When HfZr3Ga2 in No. 42 is calculated with GGA-PBEsol, the calculated band-gap energy is 0.00 eV.
When NaLuO2 in I41/amd (on the lattice of NaYO2) is calculated with r²SCAN, the calculated band-gap energy is 4.29 eV.
We ran GGA-PBEsol on SrCaCuGa in Amm2 (on the lattice of SrCaPdGa) and found that its calculated band-gap energy is 0.00 eV.
When TlPbGaF6 in P3 is calculated with r²SCANh, the calculated band-gap energy is 5.52 eV.
When Ca2AgCuAs2 in No. 187 (on the lattice of Sr2AgCuAs2) is calculated with r²SCAN, the calculated band-gap energy is 0.00 eV.
We ran GW (G₀W₀@HSE06) on Mg5Cd3C4 in P-43m and found that its calculated band-gap energy is 0.75 eV.
We ran HSEsol on NaLi3O2 in No. 115 and found that its calculated band-gap energy is 5.44 eV.
When Mg3ZnO4 in No. 47 (at 8 GPa) is calculated with HSE06, the calculated band-gap energy is 5.13 eV.
When MoAs in P-6m2 (-2% uniaxial strain along [0001]) is calculated with HSE06, the calculated band-gap energy is 0.00 eV.
When SrMgCu2Zn2 in No. 164 is calculated with HSE06, the calculated band-gap energy is 0.00 eV.
When OsRuFe2P8 in No. 12 (+1% uniaxial strain along [001]) is calculated with r²SCAN0, the calculated band-gap energy is 2.40 eV.
When Ta4AlSi in I422 is calculated with WC, the calculated band-gap energy is 0.00 eV.
We ran HSE06 on Ti2CSi in No. 194 and found that its calculated band-gap energy is 0.00 eV.
When Sc2PbTiO6 in No. 146 (+3.6% biaxial strain in the (0001) plane, other dimensions held) is calculated with r²SCAN, the calculated band-gap energy is 2.77 eV.
We ran HISS on SrMgS2O8 in No. 148 (+1.5% biaxial strain in the (0001) plane) and found that its calculated band-gap energy is 9.30 eV.
When Ba2AgCu2 in R-3m is calculated with SOGGA, the calculated band-gap energy is 0.00 eV.
When Zr3Pt2RhZn3 in No. 189 is calculated with HISS, the calculated band-gap energy is 0.00 eV.
We ran HSE12 on Ga3Al3P4As2 in P3m1 and found that its calculated band-gap energy is 2.37 eV.
We ran SCAN+rVV10 on MgVI4 in R-3m (+3.6% uniaxial strain along [11-20]) and found that its calculated band-gap energy is 2.42 eV.
When ScGa6AlN8 in No. 111 is calculated with LDA, the calculated band-gap energy is 2.45 eV.
We ran LDA on YSc3Al4Ge4 in No. 8 and found that its calculated band-gap energy is 0.00 eV.
When W2Mo2Si7Ge in No. 107 (at 4.5 GPa) is calculated with HSE06, the calculated band-gap energy is 0.00 eV.
We ran HSE06 on In3GaAs2P2 in No. 25 and found that its calculated band-gap energy is 0.98 eV.
In the lab, unstrained WO3 (phase not stated) shows a band gap of 2.6 eV (direct). We ran EV93 on WO3 in P21/c (+3.6% shear strain between [001] and [010]) and found that its calculated band-gap energy is 2.15 eV.
We ran HSE06 on Au2Ga2Te3Se in No. 5 (-3.6% biaxial strain in the (001) plane) and found that its calculated band-gap energy is 0.33 eV.
We ran HISS+SOC on ScHfAu2 in Fm-3m and found that its calculated band-gap energy is 0.00 eV.
When Sr2PbSnO6 in No. 14 is calculated with HSE06, the calculated band-gap energy is 2.38 eV.
When SnGe3O4 in P1 is calculated with HSE06, the calculated band-gap energy is 2.50 eV.
We ran HSE06 on MgCd2O3 in P-3m1 (+0.75% biaxial strain in the (0001) plane) and found that its calculated band-gap energy is 2.00 eV.
We ran HSEsol on MgZr3Pt2AuAl2 in No. 38 and found that its calculated band-gap energy is 0.00 eV.
We ran revTPSS on SrO2 in No. 33 and found that its calculated band-gap energy is 3.82 eV.
We ran HSE06 on La2FeZnO6 in R-3 (at 10 GPa) (remark: doubtful) and found that its calculated band-gap energy is 2.91 eV.